Relaxed structures from a DFT study of an adatom of Pd on free-standing monolayer 1T-PtS2

They can include metastable forms and reference structures, such as a clean host or a free molecule. Learned potentials proposed many of the starting structures, and made any amorphous part.

A slab (PdPt25S50, charge +2, net moment 2 μB), relaxed in r2SCAN+rVV10:
76
Lattice="17.6178 0 0 -8.8089 15.2574 0 0 0 18" pbc="T T F"
S 15.856 0.966 7.011
S 0.044 4.094 7.011
S 14.051 4.093 7.012
S 5.28 7.116 7.024
S 8.816 7.116 7.024
S 7.047 10.178 7.024
S 1.745 1.027 7.105
S 5.278 1.005 7.102
S 8.817 1.005 7.103
S 12.35 1.027 7.107
S 3.513 4.045 7.076
S 7.048 4.044 7.06
S 10.583 4.045 7.077
S -1.761 7.1 7.107
S 1.737 7.122 7.077
S 12.359 7.121 7.077
S -3.509 10.17 7.103
S -0.014 10.17 7.103
S 3.503 10.183 7.061
S 10.592 10.183 7.06
S -5.279 13.235 7.102
S -1.761 13.222 7.112
S 1.756 13.235 7.103
S 5.271 13.244 7.077
S 8.823 13.243 7.076
Pt -1.761 3.051 8.136
Pt 7.047 0 8.349
Pt 1.766 3.083 8.335
Pt 5.284 3.052 8.323
Pt 8.811 3.052 8.324
Pt 12.329 3.083 8.337
Pt 0.031 6.089 8.336
Pt 3.535 6.109 8.291
Pt 7.048 6.101 8.274
Pt 10.56 6.109 8.291
Pt 14.065 6.089 8.337
Pt -5.285 9.152 8.324
Pt 1.762 9.152 8.324
Pt 5.285 9.154 8.275
Pt 8.81 9.154 8.274
Pt -7.049 12.206 8.323
Pt -3.524 12.205 8.349
Pt 0 12.205 8.35
Pt 3.525 12.206 8.324
Pt 7.047 12.192 8.29
Pt 5.312 15.237 8.336
Pt 8.783 15.237 8.335
Pt 3.513 0.005 8.352
Pt 10.581 0.005 8.353
Pt -1.761 9.142 8.353
S 5.293 5.107 9.537
S 8.803 5.107 9.538
S 3.546 8.132 9.538
S 7.048 8.137 9.511
S 10.549 8.132 9.538
S 5.301 11.171 9.538
S 8.794 11.172 9.537
S -0.055 2.066 9.567
S 3.515 2.052 9.592
S 7.047 2.052 9.575
S 10.58 2.052 9.593
S 14.153 2.067 9.568
S -1.761 5.02 9.568
S 1.795 5.104 9.576
S 12.3 5.104 9.578
S -3.535 8.12 9.593
S 0.012 8.12 9.593
S -5.301 11.179 9.575
S -1.762 11.179 9.592
S 1.778 11.179 9.575
S -7.067 14.238 9.591
S -3.532 14.245 9.591
S 0.008 14.245 9.592
S 3.544 14.238 9.593
S 7.047 14.202 9.576
Pd -1.76 3.051 10.989

A slab (PdPt25S50, charge +2), relaxed in r2SCAN+rVV10:
76
Lattice="17.6178 0 0 -8.8089 15.2574 0 0 0 18" pbc="T T F"
S 15.858 0.963 6.927
S -1.762 7.132 6.946
S 5.283 7.094 6.937
S 8.812 7.093 6.939
S 7.048 10.159 6.919
S 1.729 1.033 7.035
S 5.268 1.01 7.019
S 8.825 1.01 7.019
S 12.365 1.033 7.034
S 3.495 4.03 7.021
S 7.047 4.033 6.986
S 10.599 4.029 7.022
S 0.012 4.082 6.956
S 14.085 4.08 6.961
S 1.757 7.126 6.952
S 12.338 7.124 6.954
S -3.523 10.191 6.973
S -0.001 10.192 6.972
S 3.514 10.18 6.95
S 10.581 10.179 6.951
S -5.289 13.247 7.005
S -1.762 13.239 7.004
S 1.765 13.247 7.004
S 5.278 13.229 6.962
S 8.817 13.23 6.963
Pt 15.86 3.031 8.121
Pt 5.276 3.049 8.25
Pt -3.523 6.117 8.198
Pt 0.001 6.119 8.196
Pt 3.525 6.1 8.203
Pt 7.047 6.088 8.195
Pt 10.569 6.099 8.206
Pt 5.284 9.141 8.175
Pt 8.811 9.14 8.176
Pt -5.284 9.159 8.206
Pt -1.762 9.165 8.207
Pt 1.761 9.16 8.205
Pt -3.526 12.214 8.237
Pt 0.002 12.215 8.236
Pt 3.53 12.2 8.215
Pt 7.047 12.169 8.182
Pt 10.564 12.199 8.216
Pt 3.504 0.007 8.269
Pt 7.047 0.006 8.257
Pt 10.589 0.008 8.268
Pt 8.816 3.049 8.25
Pt 1.738 3.092 8.267
Pt 12.356 3.091 8.269
Pt 5.32 15.213 8.25
Pt 8.775 15.213 8.252
S -1.759 5.058 9.427
S -3.52 8.139 9.449
S -0.002 8.14 9.448
S 3.531 8.129 9.424
S 7.047 8.127 9.421
S 10.563 8.128 9.426
S 5.298 11.156 9.432
S 8.795 11.156 9.433
S -0.107 1.958 9.527
S 14.203 1.961 9.521
S 3.497 2.053 9.52
S 7.046 2.053 9.493
S 10.596 2.053 9.519
S 1.749 5.126 9.477
S 5.287 5.102 9.47
S 8.806 5.102 9.471
S 12.346 5.125 9.479
S -5.297 11.181 9.465
S -1.762 11.186 9.47
S 1.774 11.182 9.464
S -7.067 14.217 9.501
S -3.532 14.246 9.494
S 0.008 14.246 9.494
S 3.544 14.219 9.5
S 7.047 14.161 9.485
Pd 15.856 2.156 11.081

A slab (PdPt25S50), relaxed in r2SCAN+rVV10:
76
Lattice="17.6178 0 0 -8.8089 15.2574 0 0 0 18" pbc="T T F"
S 1.807 1.043 7.035
S 15.814 1.043 7.035
S 8.811 13.173 7.035
S 5.302 1.022 7.104
S 8.811 1.015 7.117
S 12.319 1.022 7.105
S 0.002 4.064 7.107
S 3.536 4.08 7.105
S 7.052 4.071 7.11
S 10.569 4.071 7.11
S 14.084 4.081 7.105
S -1.76 7.12 7.118
S 1.763 7.12 7.118
S 5.285 7.122 7.117
S 8.811 7.117 7.11
S 12.336 7.122 7.117
S -3.522 10.173 7.118
S 0.002 10.172 7.118
S 3.525 10.173 7.118
S 7.045 10.157 7.105
S 10.577 10.157 7.105
S -5.288 13.226 7.107
S -1.761 13.224 7.118
S 1.764 13.224 7.118
S 5.291 13.226 7.107
Pt 0.001 0 8.182
Pt 3.526 0.01 8.338
Pt 14.095 0.01 8.338
Pt 1.772 3.048 8.338
Pt 15.849 3.048 8.338
Pt 7.057 12.201 8.338
Pt 10.564 12.202 8.339
Pt 7.049 0.001 8.361
Pt 10.572 0.001 8.361
Pt 5.292 3.055 8.351
Pt 8.811 3.052 8.357
Pt 12.329 3.055 8.351
Pt -3.523 6.104 8.361
Pt 0.002 6.098 8.359
Pt 3.526 6.104 8.361
Pt 7.049 6.103 8.357
Pt 10.572 6.103 8.357
Pt 8.811 9.149 8.351
Pt -5.284 9.154 8.361
Pt -1.76 9.155 8.363
Pt 1.764 9.155 8.363
Pt 5.287 9.154 8.361
Pt -3.527 12.21 8.359
Pt 0.002 12.207 8.363
Pt 3.53 12.209 8.359
S 0.002 1.983 9.571
S 3.525 2.035 9.589
S 7.049 2.037 9.603
S 10.572 2.037 9.603
S 14.097 2.034 9.589
S -1.759 5.074 9.601
S 1.763 5.074 9.601
S 5.289 5.085 9.603
S 8.811 5.086 9.602
S 12.332 5.085 9.603
S -3.521 8.138 9.61
S 0.002 8.134 9.606
S 3.525 8.138 9.61
S 7.051 8.137 9.603
S 10.57 8.137 9.603
S -5.294 11.197 9.601
S -1.763 11.191 9.606
S 1.767 11.191 9.606
S 5.297 11.196 9.601
S 8.81 11.19 9.589
S -3.533 14.246 9.601
S 0.002 14.24 9.61
S 3.536 14.246 9.601
S -7.09 14.266 9.572
S 7.092 14.266 9.57
Pd -8.809 15.255 10.965

A slab (PdPt25S50), relaxed in r2SCAN+rVV10:
76
Lattice="17.6178 0 0 -8.8089 15.2574 0 0 0 18" pbc="T T F"
S 15.858 1.017 7.028
S 1.772 1.024 7.057
S 5.288 1.019 7.067
S 8.809 1.019 7.067
S 12.325 1.024 7.055
S 0.012 4.073 7.056
S 3.539 4.077 7.062
S 7.048 4.068 7.069
S 10.557 4.078 7.061
S 14.085 4.073 7.055
S -1.76 7.121 7.062
S 1.765 7.121 7.067
S 5.286 7.121 7.068
S 8.811 7.121 7.068
S 12.332 7.121 7.067
S -3.523 10.172 7.065
S 0.002 10.172 7.064
S 3.526 10.17 7.067
S 7.049 10.155 7.062
S 10.571 10.171 7.067
S -5.283 13.223 7.063
S -1.761 13.224 7.065
S 1.762 13.223 7.062
S 5.289 13.212 7.056
S 8.809 13.213 7.057
Pt 3.526 0.002 8.309
Pt 7.049 0 8.312
Pt 10.571 0.002 8.307
Pt -1.76 3.058 8.28
Pt 1.761 3.051 8.317
Pt 5.288 3.053 8.312
Pt 8.809 3.053 8.312
Pt 12.336 3.051 8.315
Pt -3.524 6.103 8.307
Pt 0.003 6.104 8.308
Pt 3.527 6.104 8.312
Pt 7.048 6.103 8.312
Pt 10.57 6.104 8.311
Pt -5.284 9.155 8.312
Pt -1.76 9.155 8.309
Pt 1.763 9.155 8.311
Pt 5.287 9.153 8.311
Pt 8.81 9.153 8.312
Pt -7.046 12.205 8.309
Pt -3.522 12.206 8.31
Pt 0.002 12.206 8.309
Pt 3.526 12.205 8.307
Pt 7.049 12.208 8.317
Pt -8.802 15.255 8.282
Pt 5.282 15.255 8.28
S -1.761 5.08 9.545
S -7.051 14.244 9.547
S 3.531 14.244 9.545
S -0.054 2.004 9.566
S 3.523 2.034 9.557
S 7.049 2.033 9.56
S 10.575 2.034 9.556
S 14.15 2.003 9.564
S 1.762 5.085 9.557
S 5.287 5.087 9.558
S 8.81 5.086 9.558
S 12.335 5.084 9.556
S -3.521 8.137 9.555
S 0 8.137 9.555
S 3.524 8.139 9.559
S 7.048 8.137 9.558
S 10.573 8.138 9.559
S -5.284 11.19 9.556
S -1.76 11.189 9.555
S 1.763 11.19 9.555
S 5.287 11.191 9.556
S 8.81 11.191 9.557
S -3.523 14.24 9.556
S 0.003 14.24 9.555
S 7.048 14.304 9.566
Pd 15.855 1.019 10.972

A slab (PdPt25S50), relaxed in r2SCAN+rVV10:
76
Lattice="17.6178 0 0 -8.8089 15.2574 0 0 0 18" pbc="T T F"
S 1.786 1.039 6.994
S 5.293 1.022 7.022
S 8.809 1.019 7.027
S 12.322 1.025 7.021
S 15.839 1.028 6.992
S 0.003 4.065 7.033
S 3.537 4.082 7.025
S 7.047 4.072 7.027
S 10.566 4.072 7.023
S 14.082 4.076 7.02
S -1.761 7.12 7.029
S 1.761 7.12 7.035
S 5.283 7.122 7.033
S 8.807 7.12 7.026
S 12.331 7.122 7.027
S -3.523 10.171 7.025
S 0.001 10.172 7.029
S 3.525 10.173 7.034
S 7.044 10.155 7.025
S 10.571 10.165 7.022
S -5.284 13.224 7.016
S -1.76 13.225 7.025
S 1.764 13.224 7.03
S 5.291 13.225 7.034
S 8.803 13.194 6.994
Pt 0.004 0 8.191
Pt 3.528 0.005 8.258
Pt 7.048 0.001 8.272
Pt 10.569 0.003 8.273
Pt 14.088 0.011 8.26
Pt 1.767 3.052 8.278
Pt 5.289 3.055 8.271
Pt 8.808 3.053 8.272
Pt 12.324 3.057 8.268
Pt 15.845 3.054 8.258
Pt -3.526 6.105 8.272
Pt 0 6.102 8.277
Pt 3.525 6.106 8.278
Pt 7.047 6.104 8.273
Pt 10.569 6.105 8.271
Pt -5.285 9.155 8.271
Pt -1.762 9.155 8.273
Pt 1.761 9.156 8.277
Pt 5.285 9.153 8.278
Pt 8.809 9.152 8.271
Pt -3.524 12.208 8.267
Pt 0.001 12.207 8.273
Pt 3.526 12.209 8.277
Pt 7.05 12.203 8.278
Pt 10.57 12.202 8.258
S -0.032 2.023 9.522
S 3.527 2.031 9.514
S 7.048 2.035 9.518
S 10.569 2.037 9.518
S 14.096 2.035 9.513
S -1.766 5.082 9.516
S 1.762 5.084 9.525
S 5.287 5.087 9.521
S 8.809 5.087 9.518
S 12.33 5.088 9.518
S -3.523 8.139 9.519
S -0.002 8.138 9.521
S 3.521 8.14 9.527
S 7.048 8.137 9.521
S 10.572 8.138 9.518
S -5.286 11.193 9.512
S -1.764 11.191 9.516
S 1.762 11.192 9.52
S 5.288 11.191 9.525
S 8.815 11.189 9.514
S -3.526 14.241 9.512
S 0 14.241 9.519
S 3.526 14.247 9.517
S -7.064 14.251 9.482
S 7.043 14.275 9.522
Pd 16.936 0.395 11.008

A slab (PdPt25S50, charge +1, net moment 1 μB), relaxed in r2SCAN+rVV10:
76
Lattice="17.6178 0 0 -8.8089 15.2574 0 0 0 18" pbc="T T F"
S 1.794 1.034 6.929
S 7.052 4.072 6.945
S 5.289 1.01 6.966
S 8.808 1.009 6.962
S 12.33 1.013 6.966
S 15.834 1.031 6.953
S -0.007 4.055 7.008
S 3.52 4.075 6.966
S 10.584 4.074 6.956
S 14.123 4.064 7.004
S -1.755 7.117 7.006
S 1.749 7.114 6.994
S 5.278 7.124 6.962
S 8.82 7.13 6.956
S 12.348 7.129 6.985
S -3.523 10.18 7.007
S -0.008 10.167 6.999
S 3.513 10.167 6.978
S 7.042 10.172 6.966
S 10.58 10.2 7.005
S -5.3 13.223 7.009
S -1.773 13.215 6.995
S 1.752 13.216 6.978
S 5.28 13.22 6.963
S 8.81 13.196 6.954
Pt 0.001 -0.001 8.129
Pt 3.539 0.025 8.224
Pt 7.051 0.003 8.22
Pt 1.792 3.052 8.223
Pt 5.303 3.061 8.197
Pt 8.815 3.054 8.195
Pt 12.331 3.052 8.213
Pt -3.522 6.1 8.241
Pt 3.528 6.104 8.219
Pt 7.052 6.106 8.194
Pt 10.574 6.105 8.209
Pt -5.287 9.158 8.242
Pt -1.764 9.153 8.25
Pt 1.758 9.151 8.235
Pt 5.283 9.153 8.214
Pt 8.809 9.153 8.213
Pt -0.004 12.205 8.236
Pt 3.519 12.203 8.217
Pt 7.041 12.199 8.209
Pt 1.759 15.256 8.215
Pt 5.276 15.256 8.209
Pt 15.838 3.038 8.257
Pt 0 6.095 8.252
Pt -3.531 12.21 8.253
Pt 10.549 12.197 8.259
S 7.058 2.049 9.447
S 10.57 2.042 9.447
S 5.303 5.088 9.446
S 8.811 5.087 9.441
S 7.053 8.133 9.447
S 7.066 14.251 9.434
S 0.072 1.987 9.475
S 3.551 2.05 9.465
S 14.075 2.018 9.479
S -1.766 5.074 9.503
S 1.779 5.078 9.483
S 12.321 5.081 9.47
S -3.535 8.131 9.486
S 0.001 8.132 9.49
S 3.531 8.133 9.468
S 10.561 8.13 9.47
S -5.297 11.191 9.505
S -1.765 11.192 9.491
S 1.764 11.19 9.474
S 5.285 11.189 9.46
S 8.785 11.18 9.48
S 0.001 14.249 9.468
S 3.524 14.239 9.46
S -7.052 14.327 9.477
S -3.521 14.258 9.484
Pd 0.764 0.441 11.071

A slab (PdPt25S50, charge +1, net moment 1 μB), relaxed in HSE06:
76
Lattice="17.6268 0 0 -8.8134 15.2653 0 0 0 18" pbc="T T F"
S 1.795 1.036 6.902
S 5.29 1.008 6.94
S 8.812 1.009 6.936
S 12.335 1.014 6.94
S 15.842 1.036 6.927
S 3.518 4.077 6.939
S 7.056 4.073 6.917
S 10.59 4.075 6.93
S 5.28 7.127 6.936
S 8.824 7.134 6.93
S 7.046 10.175 6.94
S 5.282 13.226 6.935
S 8.819 13.201 6.927
S -0.009 4.061 6.986
S 14.138 4.059 6.985
S -1.756 7.121 6.984
S 1.749 7.119 6.97
S 12.355 7.133 6.96
S -3.524 10.184 6.984
S -0.008 10.172 6.976
S 3.515 10.171 6.953
S 10.585 10.214 6.985
S -5.301 13.227 6.986
S -1.774 13.221 6.97
S 1.753 13.223 6.953
Pt 5.304 3.062 8.148
Pt 8.819 3.056 8.147
Pt 7.056 6.109 8.147
Pt 8.811 15.264 8.087
Pt 3.541 0.024 8.176
Pt 7.054 0.002 8.173
Pt 14.092 -0.001 8.161
Pt 15.847 3.044 8.221
Pt 1.791 3.054 8.176
Pt 12.336 3.053 8.168
Pt -3.523 6.104 8.197
Pt 0 6.1 8.209
Pt 3.529 6.108 8.173
Pt 10.579 6.108 8.163
Pt -5.289 9.162 8.197
Pt -1.764 9.158 8.206
Pt 1.76 9.156 8.191
Pt 5.285 9.157 8.168
Pt 8.812 9.157 8.168
Pt -3.531 12.215 8.209
Pt -0.004 12.211 8.191
Pt 3.521 12.209 8.171
Pt 7.045 12.204 8.16
Pt 10.559 12.202 8.221
Pt 1.759 15.264 8.168
S 0.071 1.972 9.402
S 10.573 2.043 9.38
S 14.079 2.018 9.414
S 3.552 2.051 9.392
S 7.06 2.05 9.377
S -1.768 5.082 9.441
S 1.78 5.08 9.416
S 5.306 5.089 9.377
S 8.814 5.089 9.372
S 12.327 5.084 9.404
S -3.537 8.134 9.419
S 0.002 8.138 9.427
S 3.533 8.137 9.402
S 7.056 8.135 9.379
S 10.566 8.133 9.403
S -5.296 11.193 9.442
S -1.764 11.198 9.427
S 1.767 11.197 9.408
S 5.288 11.194 9.391
S 8.788 11.183 9.414
S 3.525 14.247 9.392
S -7.07 14.341 9.402
S -3.524 14.266 9.417
S 0 14.256 9.402
S 7.066 14.256 9.36
Pd 0.82 0.473 11.098

A slab (PdPt25S50), relaxed in HSE06:
76
Lattice="17.6268 0 0 -8.8134 15.2653 0 0 0 18" pbc="T T F"
S 1.803 1.041 7.028
S 15.823 1.041 7.027
S 8.814 13.183 7.028
S 5.3 1.02 7.092
S 8.814 1.015 7.101
S 12.327 1.02 7.092
S 0 4.067 7.094
S 3.533 4.08 7.092
S 7.053 4.072 7.094
S 10.574 4.072 7.093
S 14.093 4.08 7.091
S -1.762 7.124 7.103
S 1.762 7.124 7.103
S 5.285 7.126 7.101
S 8.813 7.121 7.094
S 12.342 7.126 7.101
S -3.525 10.178 7.103
S 0 10.177 7.104
S 3.526 10.178 7.103
S 7.047 10.166 7.092
S 10.58 10.166 7.092
S -5.292 13.232 7.094
S -1.763 13.23 7.103
S 1.763 13.23 7.103
S 5.292 13.232 7.094
Pt 0 0 8.168
Pt 3.525 0.008 8.306
Pt 7.051 0.001 8.326
Pt 10.576 0.001 8.326
Pt 14.102 0.008 8.306
Pt 1.77 3.049 8.306
Pt 15.857 3.049 8.305
Pt 5.292 3.056 8.316
Pt 8.814 3.053 8.32
Pt 12.335 3.056 8.316
Pt -3.526 6.106 8.325
Pt 0 6.101 8.324
Pt 3.526 6.106 8.326
Pt 7.051 6.106 8.32
Pt 10.576 6.106 8.32
Pt -5.288 9.159 8.325
Pt -1.763 9.159 8.328
Pt 1.763 9.159 8.328
Pt 5.288 9.159 8.326
Pt 8.813 9.155 8.316
Pt -3.53 12.215 8.324
Pt 0 12.213 8.328
Pt 3.53 12.215 8.324
Pt 7.058 12.209 8.306
Pt 10.569 12.209 8.306
S 0 1.983 9.516
S 3.526 2.036 9.534
S 7.051 2.038 9.546
S 10.576 2.038 9.546
S 14.102 2.036 9.534
S -1.762 5.078 9.546
S 1.762 5.078 9.546
S 5.29 5.088 9.546
S 8.814 5.089 9.544
S 12.337 5.088 9.546
S 7.053 8.141 9.546
S 10.574 8.14 9.546
S -5.297 11.201 9.546
S 5.297 11.201 9.546
S 8.814 11.195 9.535
S -7.095 14.274 9.517
S -3.535 14.253 9.546
S 3.535 14.252 9.546
S 7.096 14.274 9.516
S -3.525 8.142 9.553
S 0 8.138 9.551
S 3.525 8.142 9.553
S -1.765 11.196 9.551
S 1.766 11.196 9.551
S 0 14.247 9.553
Pd -8.802 15.26 10.973

A slab (PdPt25S50), relaxed in HSE06:
76
Lattice="17.6268 0 0 -8.8134 15.2653 0 0 0 18" pbc="T T F"
S 15.865 1.018 7.023
S 1.772 1.025 7.052
S 5.29 1.02 7.065
S 8.812 1.02 7.065
S 12.33 1.025 7.052
S 0.011 4.075 7.052
S 3.536 4.077 7.065
S 7.051 4.071 7.071
S 10.566 4.077 7.064
S 14.091 4.076 7.051
S -1.762 7.125 7.058
S 1.766 7.124 7.065
S 5.288 7.124 7.07
S 8.813 7.124 7.07
S 12.336 7.124 7.065
S -3.526 10.177 7.061
S 0.001 10.177 7.061
S 3.527 10.174 7.065
S 7.051 10.166 7.065
S 10.575 10.174 7.065
S -5.287 13.23 7.058
S -1.762 13.231 7.061
S 1.762 13.23 7.058
S 5.29 13.219 7.052
S 8.812 13.218 7.052
Pt 3.526 0.001 8.283
Pt 7.051 0 8.289
Pt 10.576 0.001 8.283
Pt 14.098 -0.002 8.255
Pt -1.763 3.057 8.254
Pt 1.759 3.051 8.295
Pt 5.289 3.054 8.292
Pt 8.813 3.054 8.292
Pt 12.342 3.051 8.294
Pt -3.527 6.107 8.283
Pt 0.001 6.107 8.283
Pt 3.527 6.107 8.292
Pt 7.051 6.106 8.294
Pt 10.575 6.107 8.292
Pt -5.288 9.159 8.288
Pt -1.762 9.159 8.285
Pt 1.763 9.159 8.288
Pt 5.289 9.158 8.292
Pt 8.813 9.158 8.292
Pt -7.051 12.211 8.284
Pt -3.525 12.213 8.285
Pt 0 12.213 8.285
Pt 3.526 12.211 8.283
Pt 7.051 12.217 8.295
Pt -8.81 15.264 8.255
S -0.055 2.005 9.515
S 3.523 2.033 9.514
S 7.051 2.033 9.518
S 10.579 2.033 9.514
S 14.155 2.005 9.514
S -1.763 5.082 9.498
S 1.759 5.088 9.514
S 5.288 5.089 9.518
S 8.814 5.088 9.518
S 12.342 5.087 9.513
S -3.524 8.141 9.511
S -0.001 8.141 9.51
S 3.523 8.143 9.517
S 7.051 8.142 9.518
S 10.578 8.143 9.517
S -5.287 11.196 9.511
S -1.762 11.195 9.51
S 1.763 11.197 9.511
S 5.288 11.199 9.514
S 8.814 11.198 9.514
S -3.527 14.247 9.511
S 0.002 14.247 9.511
S -7.056 14.251 9.499
S 3.532 14.251 9.498
S 7.05 14.31 9.515
Pd 15.877 1.015 10.977

A slab (PdPt25S50, charge +2), relaxed in HSE06:
76
Lattice="17.6268 0 0 -8.8134 15.2653 0 0 0 18" pbc="T T F"
S 1.815 1.047 6.928
S 8.808 0.998 6.938
S 12.335 1.006 6.944
S 7.062 4.077 6.897
S 10.601 4.078 6.916
S 5.268 7.129 6.938
S 8.832 7.142 6.915
S 7.039 10.179 6.943
S 5.274 13.222 6.944
S 5.285 1.001 6.96
S 15.847 1.026 6.957
S 3.509 4.077 6.959
S 14.159 4.057 7.021
S -1.747 7.114 7.028
S 1.736 7.107 7.01
S 12.372 7.143 6.976
S -3.526 10.196 7.028
S -0.019 10.166 7.014
S 3.5 10.165 6.972
S 10.593 10.234 7.02
S -1.791 13.215 7.01
S 1.74 13.214 6.972
S 8.812 13.21 6.956
S -0.001 4.032 7.055
S -5.323 13.249 7.055
Pt 0.011 0.005 8.105
Pt 5.325 3.074 8.147
Pt 8.825 3.058 8.132
Pt 7.061 6.114 8.132
Pt 7.055 0.006 8.195
Pt 3.55 0.057 8.236
Pt 1.824 3.046 8.236
Pt 12.333 3.053 8.169
Pt 3.532 6.107 8.194
Pt 10.583 6.11 8.155
Pt 14.103 6.099 8.228
Pt -1.769 9.156 8.247
Pt 1.753 9.151 8.221
Pt 5.28 9.155 8.176
Pt 8.81 9.154 8.169
Pt 12.333 9.164 8.228
Pt -0.012 12.208 8.222
Pt 3.512 12.204 8.185
Pt 7.035 12.201 8.172
Pt 1.755 15.26 8.177
Pt 5.271 15.257 8.173
Pt 15.831 3.02 8.262
Pt 0.001 6.085 8.261
Pt -3.543 12.223 8.261
Pt 10.531 12.2 8.262
S 10.574 2.049 9.373
S 14.061 2.005 9.434
S 3.609 2.084 9.435
S 7.077 2.067 9.377
S 5.328 5.095 9.376
S 8.819 5.092 9.355
S 12.312 5.079 9.415
S -3.552 8.126 9.45
S 3.539 8.135 9.421
S 7.062 8.132 9.372
S 10.554 8.123 9.415
S 1.764 11.195 9.432
S 5.284 11.191 9.402
S 8.767 11.174 9.433
S 3.521 14.246 9.403
S 0.001 14.263 9.421
S 7.069 14.258 9.379
S 0.145 1.942 9.492
S -1.777 5.058 9.485
S 1.797 5.081 9.467
S -0.002 8.131 9.465
S -5.322 11.197 9.485
S -1.773 11.198 9.465
S -3.514 14.282 9.467
S -7.058 14.42 9.494
Pd 0.865 0.501 11.103

A slab (PdPt25S50, charge -1, net moment 1 μB), relaxed in r2SCAN+rVV10:
76
Lattice="17.6178 0 0 -8.8089 15.2574 0 0 0 18" pbc="T T F"
S 15.648 1.138 7.086
S 12.265 1.041 7.241
S 14.039 4.116 7.241
S 8.789 1.037 7.305
S 0.022 4.05 7.307
S 10.52 4.099 7.295
S -1.762 7.12 7.307
S 1.775 7.11 7.33
S 12.305 7.129 7.307
S 0.01 10.165 7.323
S 3.54 10.165 7.329
S 1.762 13.223 7.305
S 5.313 13.214 7.306
S 1.825 0.954 7.407
S 5.267 1.018 7.378
S 3.526 4.05 7.376
S 7.018 4.078 7.355
S 5.283 7.122 7.362
S 8.787 7.143 7.357
S -3.521 10.177 7.363
S 7.064 10.18 7.377
S 10.561 10.19 7.382
S -1.765 13.217 7.361
S 8.896 13.199 7.409
S -5.265 13.21 7.464
Pt 17.512 0.061 8.379
Pt 10.558 0.008 8.537
Pt 14.061 0.03 8.481
Pt 12.302 3.069 8.5
Pt 15.813 3.066 8.482
Pt 14.08 6.11 8.538
Pt 1.76 3.023 8.6
Pt 5.277 3.045 8.625
Pt 8.793 3.06 8.57
Pt -0.001 6.088 8.553
Pt 3.52 6.095 8.599
Pt 7.038 6.109 8.607
Pt 10.556 6.114 8.571
Pt -5.276 9.145 8.596
Pt -1.748 9.143 8.575
Pt 1.772 9.149 8.57
Pt 5.29 9.162 8.599
Pt 8.81 9.166 8.627
Pt 0.017 12.2 8.574
Pt 3.536 12.214 8.552
Pt 7.071 12.223 8.601
Pt -1.748 15.255 8.594
Pt -7.002 12.191 8.719
Pt -3.492 12.188 8.65
Pt -5.247 15.225 8.716
S -0.073 1.995 9.745
S 14.06 2.054 9.717
S 7.045 14.327 9.741
S 7.06 2.028 9.843
S 10.571 2.04 9.778
S -1.774 5.074 9.777
S 1.74 5.08 9.825
S 8.807 5.087 9.833
S 12.328 5.083 9.779
S -3.504 8.121 9.823
S 0.01 8.12 9.808
S 3.52 8.14 9.833
S 10.582 8.13 9.845
S -1.708 11.159 9.848
S 1.782 11.19 9.807
S 5.279 11.212 9.825
S 0.024 14.231 9.821
S 3.528 14.257 9.776
S 3.511 2.035 9.893
S 5.279 5.09 9.86
S 7.04 8.141 9.861
S -5.222 11.122 9.909
S 8.801 11.2 9.895
S -3.433 14.221 9.906
S -6.554 13.959 10.277
Pd -8.371 15.075 10.914

A slab (PdPt25S50, charge -1, net moment 1 μB), relaxed in r2SCAN+rVV10:
76
Lattice="17.6178 0 0 -8.8089 15.2574 0 0 0 18" pbc="T T F"
S 1.808 1.045 7.036
S 15.812 1.045 7.035
S 8.81 13.172 7.035
S 5.316 1.025 7.068
S 8.81 1.015 7.087
S 12.304 1.026 7.068
S 0.001 4.058 7.102
S 3.545 4.092 7.069
S 7.069 4.082 7.071
S 10.551 4.081 7.072
S 14.074 4.092 7.068
S -1.758 7.12 7.097
S 1.76 7.12 7.097
S 5.284 7.123 7.087
S 8.81 7.098 7.071
S 12.336 7.123 7.088
S 7.04 10.144 7.068
S 10.581 10.143 7.067
S -3.523 10.176 7.097
S 0.001 10.173 7.095
S 3.525 10.175 7.096
S -5.295 13.23 7.102
S -1.763 13.223 7.097
S 1.765 13.223 7.097
S 5.296 13.23 7.1
Pt 0.001 0.001 8.179
Pt 3.534 0.019 8.326
Pt 7.048 0.002 8.337
Pt 10.572 0.002 8.336
Pt 14.086 0.019 8.325
Pt 1.783 3.052 8.326
Pt 5.287 3.053 8.322
Pt 8.81 3.053 8.327
Pt 12.333 3.053 8.321
Pt 15.837 3.052 8.326
Pt -3.523 6.104 8.337
Pt 0.001 6.097 8.343
Pt 3.525 6.103 8.337
Pt 7.049 6.104 8.327
Pt 10.571 6.104 8.327
Pt -5.285 9.156 8.337
Pt -1.761 9.155 8.341
Pt 1.763 9.155 8.341
Pt 5.287 9.156 8.336
Pt 8.81 9.155 8.321
Pt -3.529 12.211 8.343
Pt 0.001 12.208 8.341
Pt 3.531 12.211 8.342
Pt 7.059 12.19 8.325
Pt 10.561 12.19 8.325
S 0.001 1.979 9.573
S 3.525 2.036 9.579
S 7.048 2.038 9.573
S 10.571 2.038 9.573
S 14.094 2.036 9.578
S -1.764 5.081 9.585
S 1.766 5.081 9.585
S 5.289 5.086 9.573
S 8.81 5.087 9.57
S 12.331 5.086 9.573
S -3.521 8.14 9.589
S 0.001 8.137 9.586
S 3.523 8.14 9.589
S 7.05 8.137 9.573
S 10.569 8.137 9.573
S -5.291 11.191 9.585
S -1.762 11.191 9.586
S 1.764 11.191 9.585
S 5.293 11.191 9.584
S 8.81 11.189 9.578
S -3.527 14.247 9.585
S 0.001 14.239 9.589
S 3.529 14.247 9.584
S -7.095 14.27 9.573
S 7.097 14.27 9.571
Pd 17.615 0 10.965
